Relaxed structures from a DFT study of interstitial Cl in Al8SbAs7 (F-43m)

They can include metastable forms and reference structures, such as a clean host or a free molecule. Learned potentials proposed many of the starting structures, and made any amorphous part.

A periodic cell (Al32As28ClSb4, charge -1), relaxed in r2SCAN:
65
Lattice="0 11.485 0 -11.485 0 0 0 0 11.485" pbc="T T T"
Sb -5.742 5.74 -0.001
As -0.008 5.73 0.007
As -8.614 8.609 0.001
Al -10.057 7.166 1.426
Al -7.172 10.051 1.421
Al -9.937 1.473 1.477
Al -4.281 1.455 1.452
Al -7.289 4.262 1.476
Al -1.461 4.276 1.46
Al -4.264 7.284 1.478
Al -1.476 9.932 1.475
As -11.331 2.869 2.87
As -5.883 2.874 2.864
Cl -2.867 2.859 2.869
As -8.611 5.777 2.87
As -2.871 5.887 2.87
As -11.447 8.61 2.87
As -5.776 8.613 2.868
As -2.865 11.334 2.865
As -8.609 11.447 2.869
Al -7.28 1.479 4.258
Al -1.453 1.457 4.28
Al -9.936 4.261 4.265
Al -4.287 4.29 4.286
Al -7.172 7.172 4.315
Al -1.478 7.284 4.264
Al -4.261 9.94 4.259
Al -10.053 10.053 4.315
Sb -5.737 0.002 5.736
As 0 0.002 5.736
As -5.739 5.74 5.739
Sb 0 5.738 5.741
As -8.612 8.613 5.737
As -8.608 2.869 5.775
As -2.869 8.613 5.774
As -2.866 2.875 5.884
Al -10.052 1.423 7.17
Al -7.173 4.316 7.172
Al -9.992 7.233 7.234
Al -4.316 7.172 7.171
Al -7.232 9.992 7.231
Al -1.422 10.051 7.17
Al -4.259 1.478 7.281
Al -1.477 4.262 7.29
As -8.612 0.001 8.61
As -11.447 2.867 8.612
As -5.776 2.868 8.608
As -8.616 5.736 8.613
As -2.871 5.777 8.611
As -5.737 8.613 8.611
As -0.003 8.609 8.613
As -2.869 11.447 8.609
Al -1.478 1.473 9.937
Al -4.266 4.262 9.936
Al -7.236 7.232 9.989
Al -9.991 9.989 9.99
Al -7.172 1.423 10.051
Al -10.057 4.312 10.057
Al -1.427 7.166 10.056
Al -4.316 10.053 10.052
As -2.872 2.869 11.331
As -8.612 2.867 11.447
As -2.871 8.61 11.446
As -5.737 0.002 11.484
Sb 0.001 11.482 11.483

A periodic cell (Al32As28ClSb4, charge +1), relaxed in r2SCAN with forces of up to 0.19 eV/Å left:
65
Lattice="0 11.485 0 -11.485 0 0 0 0 11.485" pbc="T T T"
As -5.744 0.01 0.007
Sb -5.758 5.672 0.006
As -0.02 5.755 0.023
As -8.528 8.56 0.053
Cl -0.222 1.114 1.094
Al -4.303 1.43 1.431
Al -10.067 7.176 1.448
Al -1.622 9.814 1.44
Al -7.157 10.081 1.446
Al -7.255 4.247 1.511
Al -1.427 4.326 1.476
Al -4.364 7.17 1.541
Al -9.809 1.843 1.839
As -2.831 11.475 2.828
As -8.646 0 2.878
As -5.745 2.869 2.868
As -2.905 5.738 2.882
As -8.596 5.789 2.889
As -5.77 8.638 2.898
As -0.013 8.623 2.857
As -11.468 3.148 3.152
Al -7.259 1.511 4.246
Al -1.519 7.244 4.243
Al -4.231 10.01 4.22
Al -1.433 1.469 4.326
Al -4.338 4.316 4.322
Al -7.186 7.208 4.34
Al -10.104 10.076 4.324
Al -9.916 4.458 4.456
Sb -5.759 0.007 5.674
As -2.902 2.882 5.742
As -5.768 5.751 5.749
As -8.657 8.64 5.748
As -2.903 8.612 5.73
As -0.026 0.022 5.758
As -8.595 2.898 5.787
Sb -0.052 5.858 5.867
Al -1.508 10.082 7.138
Al -10.066 1.45 7.168
Al -4.365 1.541 7.178
Al -7.185 4.345 7.212
Al -4.325 7.163 7.169
Al -7.202 9.992 7.181
Al -1.515 4.231 7.254
Al -10.006 7.316 7.316
As -8.528 0.055 8.545
As -3.05 11.472 8.498
As -0.006 2.847 8.631
As -5.772 2.903 8.638
As -2.901 5.726 8.614
As -8.657 5.753 8.642
As -5.772 8.589 8.591
As -0.105 8.689 8.692
Al -1.609 1.422 9.824
Al -9.669 9.928 9.917
Al -4.229 4.215 10.018
Al -7.202 7.182 9.997
Al -4.381 10.027 10.037
Al -7.158 1.443 10.076
Al -10.096 4.319 10.08
Al -1.508 7.13 10.086
Sb -0.344 10.807 10.831
As -2.819 2.825 11.481
As -8.634 2.878 11.483
As -3.051 8.489 11.473

A periodic cell (Al32As28ClSb4, atomic moments summing to 0.3 μB), relaxed in r2SCAN with forces of up to 0.37 eV/Å left:
65
Lattice="0 11.485 0 -11.485 0 0 0 0 11.485" pbc="T T T"
As -5.762 0 0.005
As -2.827 2.828 0
As -0.022 5.746 0.012
As -8.55 8.558 0.021
Sb -5.788 5.647 0.052
Cl -0.043 1.145 1.127
Al -4.299 1.422 1.428
Al -10.065 7.175 1.445
Al -1.626 9.823 1.447
Al -7.176 10.045 1.445
Al -1.454 4.341 1.48
Al -4.352 7.184 1.53
Al -7.313 4.18 1.558
Al -9.667 1.969 1.97
As -0.021 8.619 2.848
As -2.829 11.482 2.83
As -5.71 2.861 2.869
As -8.606 5.803 2.896
As -2.913 5.759 2.885
As -5.759 8.633 2.891
As -8.627 11.44 2.862
As -0.045 3.169 3.144
Al -7.308 1.55 4.189
Al -1.521 7.25 4.246
Al -4.241 10.018 4.219
Al -1.447 1.486 4.335
Al -4.33 4.316 4.319
Al -7.191 7.216 4.33
Al -10.086 10.063 4.303
Al -9.917 4.408 4.41
Sb -5.779 0.044 5.654
As -0.02 0.018 5.742
As -5.774 5.748 5.748
As -2.905 8.62 5.73
As -8.6 2.899 5.8
As -2.916 2.884 5.755
Sb -0.041 5.832 5.837
As -8.653 8.638 5.751
Al -1.5 10.079 7.135
Al -10.062 1.445 7.175
Al -4.351 1.525 7.193
Al -7.19 4.33 7.222
Al -4.329 7.163 7.166
Al -7.198 9.999 7.173
Al -1.524 4.238 7.253
Al -10.005 7.297 7.3
As -3.029 11.465 8.512
As -8.544 0.028 8.555
As -0.02 2.846 8.621
As -5.763 2.893 8.638
As -2.909 5.726 8.621
As -8.651 5.754 8.64
As -5.775 8.585 8.589
As -0.095 8.67 8.668
Al -1.613 1.433 9.838
Al -9.724 9.904 9.897
Al -4.245 4.217 10.03
Al -7.2 7.17 10.007
Al -4.39 10.026 10.032
Al -7.176 1.444 10.062
Al -10.087 4.303 10.061
Al -1.504 7.132 10.078
Sb -0.328 10.881 10.901
As -8.639 2.869 11.438
As -3.036 8.502 11.462

A periodic cell (Al32As28ClSb4, charge +1), relaxed in r2SCAN with forces of up to 0.15 eV/Å left:
65
Lattice="0 11.485 0 -11.485 0 0 0 0 11.485" pbc="T T T"
Sb -11.46 0.007 0.024
As -0.033 5.756 0.005
As -8.593 8.592 0.039
Sb -5.664 5.636 0.083
Al -1.534 4.221 1.242
Al -4.351 1.385 1.404
Al -4.338 7.512 1.404
Al -7.225 10.104 1.445
Al -10.04 1.551 1.524
Al -7.296 4.202 1.52
Al -10.054 7.157 1.45
Al -1.491 10.025 1.51
As -3.536 5.416 2.232
As -5.866 2.727 2.846
As -8.67 0.025 2.871
As -2.874 0.025 2.867
As -0.075 2.956 2.861
As -8.617 5.755 2.886
As -11.43 8.669 2.869
As -5.799 8.7 2.91
Cl -1.859 5.643 3.971
Al -4.514 4.202 4.229
Al -7.297 1.423 4.292
Al -1.451 1.465 4.304
Al -10.005 4.277 4.268
Al -7.188 7.185 4.326
Al -4.226 10.028 4.259
Al -10.037 10.101 4.328
Al -1.05 7.566 4.69
As -0.009 0.035 5.737
As -8.627 2.868 5.745
As -2.903 2.927 5.69
As -5.745 5.75 5.719
Sb -5.726 0.003 5.765
As -8.584 8.659 5.754
As -2.867 8.671 5.804
Sb -11.203 5.765 6.038
Al -10.053 1.438 7.184
Al -4.243 1.538 7.21
Al -7.176 4.314 7.163
Al -1.49 4.263 7.227
Al -4.293 7.151 7.174
Al -1.418 10.106 7.202
Al -7.202 10.002 7.268
Al -9.796 7.352 7.44
As -8.611 0.006 8.619
As -2.879 0.023 8.574
As -5.767 2.873 8.593
As 0.001 2.871 8.61
As -2.862 5.749 8.615
As -5.708 8.593 8.626
As -8.502 5.73 8.734
As -11.47 8.668 8.652
Al -1.457 1.424 9.944
Al -4.228 4.201 9.941
Al -7.192 1.442 10.049
Al -1.42 7.187 10.037
Al -9.955 10.005 10.038
Al -4.312 10.099 10.009
Al -10.075 4.317 10.064
Al -7.143 7.241 10.082
As -2.902 2.731 11.376
As -2.838 8.697 11.422
As -8.648 2.872 11.473
As -5.778 11.467 11.458

A periodic cell (Al32As28ClSb4, charge +1), relaxed in r2SCAN with forces of up to 0.20 eV/Å left:
65
Lattice="0 11.485 0 -11.485 0 0 0 0 11.485" pbc="T T T"
As -2.895 2.862 0.016
As -0.006 5.751 0.003
Al -7.614 10.466 1.021
Al -4.093 7.127 1.292
Al -4.342 1.412 1.43
Al -10.149 1.67 1.378
Al -1.466 4.329 1.416
Al -10.062 7.18 1.439
Al -7.237 4.249 1.468
Al -1.474 10.001 1.468
As -8.844 0.221 2.805
As -5.747 2.871 2.846
As -0.081 2.935 2.878
As -8.598 5.74 2.858
As -2.871 5.738 2.923
As 0.001 8.617 2.855
Cl -6.73 9.682 2.88
As -2.882 11.447 2.852
As -5.17 8.005 3.255
Al -7.249 1.489 4.201
Al -9.977 4.23 4.24
Al -1.443 1.404 4.292
Al -4.318 4.255 4.328
Al -1.442 7.229 4.275
Al -10.061 10.064 4.267
Al -7.146 6.964 4.441
Al -4.034 9.911 4.394
As -2.861 2.841 5.723
As -8.598 2.85 5.736
Sb -11.457 5.711 5.736
As -8.58 8.596 5.671
Sb -5.725 11.437 5.665
As -11.479 11.478 5.724
As -5.703 5.619 5.856
As -2.733 8.555 5.889
Al -10.063 1.432 7.149
Al -4.268 1.466 7.189
Al -1.491 4.231 7.218
Al -7.196 4.257 7.216
Al -4.283 7.129 7.218
Al -9.972 7.242 7.187
Al -7.229 9.986 7.188
Al -1.372 10.075 7.224
As -8.609 0.001 8.564
As -2.88 0.008 8.586
As -5.735 2.85 8.58
As -11.481 2.87 8.598
As -2.847 5.71 8.634
As -8.618 5.753 8.586
As -11.457 8.601 8.586
As -5.733 8.618 8.571
Al -7.233 7.258 9.936
Al -10.021 10.005 9.925
Al -7.189 1.473 9.971
Al -1.528 1.517 9.963
Al -4.258 4.218 9.975
Al -10.073 4.345 10.016
Al -1.399 7.169 10.017
Al -4.329 10.06 9.996
Sb -0.028 0.017 11.426
As -5.758 0.064 11.378
As -8.618 2.918 11.418
Sb -5.771 5.738 11.428
As -8.681 8.601 11.403
As -2.825 8.659 11.4

A periodic cell (Al32As28ClSb4, atomic moments summing to 0.5 μB), relaxed in r2SCAN with forces of up to 0.15 eV/Å left:
65
Lattice="0 11.485 0 -11.485 0 0 0 0 11.485" pbc="T T T"
Al -7.626 10.458 1.076
Al -4.337 1.423 1.424
Al -10.154 1.678 1.388
Al -1.413 4.278 1.386
Al -4.101 7.13 1.392
Al -10.058 7.19 1.428
Al -7.237 4.27 1.462
Al -1.484 10.006 1.459
As -8.871 0.24 2.789
As -5.749 2.884 2.837
Cl -6.825 9.493 2.809
As -0.055 2.937 2.89
As -2.792 5.647 2.85
As -8.581 5.775 2.857
As -0.012 8.618 2.85
As -2.882 11.463 2.851
As -4.941 7.819 3.508
Al -7.278 1.504 4.173
Al -9.969 4.27 4.235
Al -1.493 7.218 4.246
Al -1.441 1.415 4.288
Al -4.301 4.282 4.307
Al -10.062 10.075 4.259
Al -7.102 7.031 4.421
Al -4.08 9.921 4.361
Sb -5.753 11.456 5.632
As -2.867 2.843 5.724
As -8.607 2.87 5.73
Sb -11.471 5.736 5.734
As -8.594 8.607 5.679
As 0 11.484 5.726
As -5.717 5.601 5.864
As -2.728 8.591 5.881
Al -10.061 1.439 7.137
Al -4.286 1.465 7.177
Al -7.186 4.242 7.225
Al -1.492 4.239 7.211
Al -4.283 7.14 7.187
Al -9.975 7.252 7.191
Al -7.235 10 7.178
Al -1.368 10.073 7.234
As -8.61 0.016 8.565
As -2.899 0 8.577
As -5.732 2.843 8.608
As -11.481 2.873 8.589
As -2.849 5.723 8.625
As -8.614 5.752 8.578
As -11.462 8.599 8.599
As -5.739 8.624 8.561
Al -1.539 1.507 9.939
Al -7.242 7.269 9.935
Al -10.029 10.02 9.919
Al -7.187 1.461 9.998
Al -4.261 4.246 9.986
Al -10.064 4.346 10.005
Al -1.411 7.173 10.031
Al -4.335 10.052 10.01
As -5.764 0.046 11.409
Sb -0.033 0.032 11.422
As -8.621 2.923 11.421
Sb -5.765 5.779 11.446
As -8.696 8.621 11.385
As -2.851 8.639 11.424
As -2.888 2.858 11.475
As -11.475 5.747 11.472

A periodic cell (Al32As28ClSb4, charge +1), relaxed in r2SCAN with forces of up to 0.12 eV/Å left:
65
Lattice="0 11.485 0 -11.485 0 0 0 0 11.485" pbc="T T T"
As -2.8 2.911 0.028
As -11.445 5.748 0.013
Sb -5.706 5.777 0.009
As -8.58 2.936 0.063
As -5.485 0.045 0.234
Al -10.014 7.196 1.414
Al -7.126 10.079 1.448
Al -9.935 1.47 1.507
Al -7.176 4.295 1.534
Al -1.367 4.326 1.463
Al -4.205 7.251 1.512
Al -1.449 10 1.48
Al -4.115 1.511 1.599
As -8.586 5.76 2.845
As -11.458 8.61 2.849
As -8.564 0 2.891
As -11.435 2.851 2.878
As -5.678 2.91 2.913
As -2.833 5.743 2.882
As -5.715 8.618 2.876
As -2.762 11.472 2.954
Al -9.955 4.272 4.221
Al -1.469 7.249 4.249
Al -7.186 1.509 4.254
Al -7.116 7.111 4.259
Al -10.018 10.02 4.271
Al -4.237 10.002 4.27
Al -1.367 1.438 4.352
Al -4.251 4.327 4.352
As -8.633 8.464 5.612
As -8.555 2.926 5.725
Sb -11.482 5.714 5.717
As -2.867 8.612 5.744
Sb -5.738 0.011 5.775
As -2.84 2.849 5.769
As -5.695 5.751 5.757
As -11.444 11.424 5.757
Al -7.262 9.831 7.032
Al -10.133 1.609 7.058
Al -1.49 4.268 7.245
Al -7.139 4.35 7.191
Al -9.997 7.18 7.216
Al -4.301 7.197 7.196
Al -1.447 10.022 7.186
Al -4.215 1.478 7.273
As -9.168 11.085 8.046
As -2.826 0.004 8.637
As -11.462 2.923 8.641
As -5.649 2.953 8.621
As -8.578 5.756 8.62
As -2.863 5.76 8.61
As -0.107 8.47 8.575
As -5.743 8.661 8.605
Cl -7.533 11.428 9.649
Al -1.458 1.51 10.009
Al -4.177 4.304 10.021
Al -7.208 7.259 9.992
Al -10.168 9.824 9.952
Al -10.006 4.348 10.061
Al -1.46 7.114 10.086
Al -4.273 10.085 10.076
Al -6.715 1.828 10.483
Sb -11.429 0.009 11.458
As -2.844 8.619 11.481
As -8.596 8.652 11.463

A periodic cell (Al32As28ClSb4, charge +1), relaxed in r2SCAN with forces of up to 0.14 eV/Å left:
65
Lattice="0 11.485 0 -11.485 0 0 0 0 11.485" pbc="T T T"
As -0.18 5.871 0.015
As -9.055 3.453 0.565
Al -4.309 1.427 1.386
Al -1.517 4.339 1.441
Al -10.124 7.217 1.403
Al -7.235 10.05 1.39
Al -1.484 10.018 1.445
Al -4.27 7.263 1.462
Al -7.079 4.36 1.603
Al -10.168 1.537 1.686
As -8.709 5.738 2.84
As -5.8 8.613 2.823
As -2.891 11.478 2.822
As -8.648 0.011 2.856
As -5.712 2.832 2.884
As -2.935 5.764 2.87
As -0.032 8.64 2.857
As -0.174 2.917 2.976
Al -7.259 1.48 4.239
Al -1.525 7.246 4.226
Al -4.263 9.967 4.183
Al -1.525 1.404 4.331
Al -10.057 4.245 4.274
Al -4.323 4.307 4.318
Al -7.203 7.141 4.252
Al -10.09 10.057 4.293
As -8.671 8.525 5.64
As -0.042 0.001 5.721
As -8.639 2.863 5.722
As -2.88 2.884 5.726
As -5.791 5.726 5.713
Sb -0.039 5.764 5.737
As -2.905 8.612 5.716
Sb -5.726 11.467 5.683
Al -7.175 9.812 7.037
Al -10.066 1.413 7.137
Al -4.328 7.142 7.125
Al -1.456 10.041 7.143
Al -4.206 1.472 7.163
Al -1.501 4.243 7.222
Al -7.214 4.293 7.15
Al -10.026 7.228 7.236
As -8.597 11.258 8.346
As -5.677 2.868 8.502
As -11.477 2.889 8.611
As -8.647 5.724 8.619
As -2.896 5.739 8.572
As -5.733 8.572 8.574
As -0.037 8.623 8.595
As -2.869 11.479 8.592
Al -6.823 1.018 9.574
Al -9.988 9.984 9.945
Al -1.496 1.498 9.971
Al -4.24 4.227 9.959
Al -7.262 7.236 9.96
Al -1.533 7.233 10.003
Al -4.303 10.024 10.011
Al -10.251 4.512 10.075
Cl -8.684 1.967 10.302
Sb -5.726 5.757 11.424
Sb -11.444 0.043 11.465
As -2.881 2.868 11.464
As -8.645 8.601 11.455
As -2.896 8.65 11.46
As -5.728 11.433 11.453

A periodic cell (Al32As28ClSb4, atomic moments summing to 0.5 μB), relaxed in r2SCAN:
65
Lattice="0 11.485 0 -11.485 0 0 0 0 11.485" pbc="T T T"
Al -7.644 10.414 1.075
Al -4.316 1.439 1.43
Al -10.113 1.652 1.41
Al -1.401 4.281 1.392
Al -4.096 7.136 1.431
Al -10.027 7.197 1.407
Al -7.229 4.276 1.47
Al -1.458 10.009 1.464
Cl -7.257 9.001 2.655
As -2.841 0.014 2.843
As -8.799 0.23 2.81
As -5.721 2.906 2.838
As -11.457 8.628 2.847
As -0.036 2.925 2.881
As -2.772 5.653 2.856
As -8.579 5.759 2.872
As -4.96 7.944 3.5
Al -7.256 1.546 4.177
Al -9.977 4.271 4.233
Al -1.473 7.238 4.234
Al -1.413 1.428 4.299
Al -4.276 4.292 4.315
Al -4.087 10.008 4.337
Al -10.024 10.074 4.273
Al -7.09 7.032 4.435
Sb -5.777 11.477 5.638
As -11.464 0.002 5.73
As -2.856 2.842 5.734
As -8.604 2.887 5.73
Sb -11.476 5.742 5.735
As -8.588 8.592 5.72
As -2.757 8.612 5.832
As -5.701 5.604 5.869
Al -10.049 1.453 7.138
Al -4.283 1.467 7.185
Al -7.177 4.241 7.231
Al -1.489 4.245 7.221
Al -9.982 7.241 7.21
Al -4.272 7.154 7.181
Al -7.23 9.996 7.194
Al -1.391 10.079 7.203
As -8.602 0.029 8.562
As -2.896 0 8.585
As -5.734 2.833 8.627
As -11.474 2.878 8.593
As -8.606 5.743 8.584
As -2.85 5.733 8.627
As -5.719 8.632 8.566
As -0.022 8.597 8.568
Al -1.541 1.523 9.943
Al -7.246 7.285 9.924
Al -10.082 10.046 9.854
Al -7.175 1.439 10.03
Al -10.05 4.337 10.015
Al -4.273 4.268 9.991
Al -1.41 7.172 10.042
Al -4.317 10.044 10.031
As -8.758 8.647 11.285
Sb -0.029 0.049 11.421
As -8.604 2.914 11.435
As -2.837 8.633 11.449
As -5.75 0.01 11.464
As -2.891 2.881 11.472
As -11.463 5.745 11.472
Sb -5.769 5.811 11.462

A periodic cell (Al32As28ClSb4, atomic moments summing to 0.5 μB), relaxed in r2SCAN with forces of up to 0.14 eV/Å left:
65
Lattice="0 11.485 0 -11.485 0 0 0 0 11.485" pbc="T T T"
Sb -11.469 0.033 0.039
As -5.748 0.019 0.031
As -8.607 2.885 0.03
As -8.593 8.64 0.04
As -11.315 5.788 0.168
As -2.83 8.837 0.211
Al -4.312 1.465 1.441
Al -1.438 4.356 1.434
Al -9.983 1.525 1.53
Al -7.224 4.269 1.516
Al -4.227 7.255 1.496
Al -7.163 10.078 1.467
Al -9.955 7.222 1.559
Al -1.437 10.131 1.666
As -8.618 0.009 2.903
As -2.908 0.062 2.932
As -5.746 2.878 2.887
As -0.026 2.887 2.878
As -8.598 5.737 2.923
As -2.869 5.761 2.894
As -5.758 8.61 2.879
As -11.445 8.65 2.955
Al -1.419 1.409 4.309
Al -7.244 1.504 4.272
Al -10.021 4.258 4.27
Al -4.321 4.315 4.323
Al -7.226 7.2 4.306
Al -1.491 7.249 4.282
Al -4.265 9.988 4.258
Al -10.031 10.083 4.39
As -2.889 2.781 5.677
As -5.851 5.74 5.67
Sb -5.77 11.459 5.749
As -0.007 0.015 5.787
As -8.655 2.865 5.756
Sb -0.013 5.751 5.784
As -8.614 8.62 5.793
As -2.878 8.629 5.767
Al -4.435 7.199 7.071
Al -10.066 1.442 7.222
Al -4.285 1.468 7.234
Al -1.468 4.115 7.154
Al -7.213 4.293 7.172
Al -1.453 10.075 7.21
Al -9.99 7.229 7.279
Al -7.222 9.982 7.293
As -3.55 5.077 7.832
As -2.869 0.027 8.64
As -5.92 2.713 8.595
As -8.594 5.755 8.64
As -11.464 8.657 8.641
As -8.646 11.462 8.635
As -11.467 2.904 8.677
As -5.693 8.622 8.672
Al -4.424 4.089 9.911
Al -1.496 1.514 10.031
Cl -2.617 6.199 9.998
Al -7.222 7.247 10.03
Al -9.984 10.012 10.032
Al -7.261 1.363 10.101
Al -10.019 4.355 10.101
Al -4.275 10.097 10.11
Al -1.066 7.576 10.532
As -2.896 2.908 11.474
Sb -5.725 5.731 11.48

A periodic cell (Al32As28ClSb4, charge +1), relaxed in r2SCAN with forces of up to 0.13 eV/Å left:
65
Lattice="0 11.485 0 -11.485 0 0 0 0 11.485" pbc="T T T"
As -2.89 2.873 0.012
As -11.483 5.758 0.004
Al -7.614 10.47 1.033
Al -4.108 7.136 1.275
Al -4.325 1.426 1.437
Al -10.154 1.672 1.382
Al -1.466 4.343 1.416
Al -10.05 7.188 1.436
Al -7.233 4.25 1.47
Al -1.465 10.004 1.463
As -8.848 0.224 2.809
As -5.739 2.879 2.848
As -2.865 11.457 2.849
As -0.08 2.946 2.879
As -8.587 5.746 2.858
As -2.882 5.755 2.918
As -11.476 8.623 2.853
Cl -6.857 9.559 2.891
As -5.168 8.004 3.255
Al -7.254 1.502 4.195
Al -9.972 4.24 4.239
Al -1.436 1.412 4.295
Al -4.316 4.265 4.332
Al -1.442 7.238 4.267
Al -10.058 10.064 4.28
Al -4.032 9.917 4.37
Al -7.137 6.954 4.459
Sb -5.736 11.427 5.636
As -2.862 2.842 5.724
As -8.599 2.856 5.738
Sb -11.461 5.716 5.734
As -8.581 8.588 5.688
As -11.479 11.481 5.73
As -5.7 5.611 5.875
As -2.737 8.562 5.876
Al -10.059 1.435 7.151
Al -4.277 1.453 7.171
Al -7.195 4.248 7.227
Al -1.487 4.23 7.217
Al -4.276 7.134 7.215
Al -9.973 7.237 7.194
Al -7.225 9.986 7.188
Al -1.38 10.078 7.222
As -8.602 0.006 8.564
As -2.888 0.011 8.585
As -5.734 2.829 8.583
As -11.476 2.873 8.6
As -8.619 5.749 8.591
As -2.842 5.711 8.631
As -11.463 8.6 8.578
As -5.727 8.619 8.571
Al -7.235 7.263 9.931
Al -10.023 10.009 9.91
Al -7.183 1.459 9.99
Al -1.529 1.519 9.959
Al -4.257 4.214 9.963
Al -10.069 4.342 10.023
Al -1.393 7.17 10.015
Al -4.324 10.058 10.001
Sb -0.022 0.021 11.418
As -5.743 0.053 11.411
As -8.615 2.913 11.424
Sb -5.775 5.732 11.416
As -8.683 8.613 11.392
As -2.819 8.657 11.399

A periodic cell (Al64As56ClSb8, charge -1), relaxed in r2SCAN:
129
Lattice="-11.485 0 11.485 0 11.485 11.485 -11.485 11.485 0" pbc="T T T"
As -2.87 2.872 0.004
As -8.614 8.615 0.002
As -2.87 0.006 2.87
As -5.737 2.872 2.87
As -0.004 2.872 2.87
As -2.87 5.738 2.87
As -8.599 5.767 2.866
As -11.461 8.629 2.867
As -5.765 8.601 2.866
As -8.627 11.463 2.867
Al -4.313 4.314 4.313
Al -7.177 7.179 4.31
Al -10.049 10.051 4.311
Al -12.913 12.915 4.312
Sb -5.741 0.003 5.741
As -2.871 2.872 5.737
As -5.744 5.747 5.744
As -8.613 8.614 5.746
As -11.481 11.484 5.744
As -8.599 2.869 5.765
As -14.359 8.628 5.764
As -2.867 8.601 5.765
As -8.627 14.361 5.764
Al -7.176 4.312 7.176
Al -10.003 7.224 7.223
Al -4.31 7.179 7.177
Al -7.222 10.005 7.222
Al -12.915 10.051 7.176
Al -10.048 12.917 7.177
Al -15.733 12.98 7.24
Al -12.978 15.734 7.239
As -8.613 0.005 8.613
As -11.46 2.87 8.626
As -5.765 2.869 8.599
As -8.612 5.746 8.612
As -14.359 5.767 8.626
As -2.867 5.767 8.599
As -17.224 8.615 8.613
As -11.481 8.615 8.612
As -5.745 8.614 8.613
As -0.002 8.615 8.613
As -14.358 11.462 8.599
As -8.613 11.481 8.613
As -2.868 11.463 8.626
As -11.461 14.36 8.598
As -5.765 14.361 8.626
As -8.614 17.226 8.613
Al -12.967 12.969 9.936
Al -15.742 15.745 9.935
Al -10.049 4.313 10.049
Al -12.915 7.178 10.048
Al -7.223 7.224 10.002
Al -10.004 10.004 10.004
Al -4.311 10.051 10.049
Al -7.177 12.917 10.048
Al -15.805 10.058 10.056
Al -18.654 12.907 10.056
Al -10.056 15.807 10.056
Al -12.905 18.657 10.056
As -14.355 14.357 11.339
Sb -11.486 0.004 11.485
As -8.626 2.869 11.46
Sb -17.224 5.742 11.485
As -11.482 5.746 11.482
As -14.358 8.601 11.46
As -8.612 8.614 11.481
As -2.867 8.629 11.461
As -17.22 11.492 11.491
Sb -11.501 11.501 11.501
As -5.744 11.484 11.481
As -8.598 14.36 11.46
Sb -17.212 17.213 11.498
As -11.49 17.222 11.49
Al -12.913 4.314 12.913
Al -10.048 7.178 12.914
Al -18.656 10.058 12.905
Al -7.176 10.051 12.914
Al -15.766 12.945 12.944
Al -4.312 12.915 12.913
Al -12.943 15.768 12.943
Al -10.057 18.657 12.905
Al -15.731 7.242 12.978
Al -12.968 9.937 12.968
Al -21.471 12.981 12.978
Al -9.935 12.969 12.966
Al -18.774 15.745 12.968
Al -7.239 15.734 12.978
Al -15.743 18.776 12.967
Al -12.978 21.474 12.977
As -8.626 5.767 14.359
As -11.46 8.601 14.358
As -5.765 8.628 14.359
As -14.355 11.341 14.355
As -8.599 11.462 14.358
As -17.369 14.357 14.356
Cl -14.352 14.353 14.353
As -11.339 14.357 14.354
As -14.355 17.371 14.355
Al -12.978 7.242 15.731
Al -15.742 9.937 15.742
Al -18.774 12.97 15.743
Al -7.24 12.98 15.732
Al -21.471 15.735 15.732
Al -9.935 15.745 15.742
Al -12.967 18.776 15.743
Al -15.733 21.474 15.733
Al -10.056 10.059 15.805
Al -12.944 12.946 15.764
Al -15.769 15.771 15.769
Al -18.655 18.657 15.806
Sb -11.486 5.743 17.224
As -8.613 8.615 17.223
Sb -17.209 11.501 17.209
As -11.492 11.493 17.22
As -17.222 17.222 17.221
Sb -11.499 17.212 17.212
As -14.356 14.357 17.369
Al -12.906 10.058 18.655
Al -10.057 12.907 18.654
Al -18.656 15.807 18.656
Al -21.474 18.725 18.721
Al -15.806 18.658 18.655
Al -18.723 21.476 18.722
Al -15.743 12.97 18.774
Al -12.969 15.745 18.774
Al -12.978 12.981 21.47
Al -15.732 15.735 21.471
Al -18.722 18.724 21.474
Al -21.474 21.476 21.473
